Simulation summary

At the PBE+D2 level, a (0001) slab of Fe-Co compound FeCo2 (P-3m1) (18.2 Å film) (remark: doubtful: it includes the strain energy of another functional's geometry) shows a surface energy of 3.0 J/m². At the PBE level, a (100) slab of Zr-Co-Au compound Zr4CoAu (I422) (13.3 Å film) shows a surface energy of 1.6 J/m². At the PBEsol level, a (11-20) slab of La-Hg compound LaHg2 (P6/mmm) (12.5 Å film) shows a surface energy of 1.0 J/m². At the LDA level, a (110) slab of Ni-Cu-Al compound NiCuAl2 (P4/mmm) (8.3 Å film) shows a surface energy of 1.6 J/m². According to WC, a (10-10) slab of HfZr2N3 (hafnium zirconium nitride) (P-3m1) (8.3 Å film) (remark: doubtful: it includes the strain energy of another functional's geometry) has a surface energy of 2.9 J/m². At the rVV10+U level, a (010) slab of TiSiN2O (Cc) (11.6 Å film) (remark: doubtful: it includes the strain energy of another functional's geometry) shows a surface energy of 1.7 J/m². At the PBE level, the (10-10) surface of CoFe (R-3m) (5.0 Å film) (remark: doubtful: it includes the strain energy of another functional's geometry) shows a surface energy of 2.8 J/m². According to EAM (force field), a (001) slab of B11 ZrAg (P4/nmm) (6.5 Å film) has a surface energy of 2.2 J/m². At the PBE level, a (110) slab of calcium hexaboride (Pm-3m) (5.9 Å film) shows a surface energy of 2.9 J/m². At the PBE level, the (101) surface of PdPb2 (I4/mcm) (6.8 Å film) shows a surface energy of 0.5 J/m². According to PET-OMat-S+D3(BJ) (machine-learned potential), a (11-20) slab of ScInGaN3 (scandium indium gallium nitride) (P3m1) (9.5 Å film) has a surface energy of 2.2 J/m². At the WC level, a (11-20) slab of wurtzite aluminum phosphide (P63mc) (9.7 Å film) (remark: doubtful: it includes the strain energy of another functional's geometry) shows a surface energy of 0.9 J/m². According to PBEsol, a (11-20) slab of Al5P2As3 (R3m) (7.9 Å film) has a surface energy of 0.8 J/m². At the PBE level, a (100) slab of Ni-Fe compound Ni3Fe (Pmmn) (6.1 Å film) shows a surface energy of 2.0 J/m². At the MACE-MPA-0 (machine-learned potential) level, a (001) slab of MgHf2O5 (magnesium hafnium oxide) (Cmcm) (5.2 Å film) shows a surface energy of 1.7 J/m². According to revPBE, a (010) slab of Na2CuF4 (sodium copper fluoride) (P21/c) (13.8 Å film) (remark: doubtful: it includes the strain energy of another functional's geometry) has a surface energy of 0.3 J/m².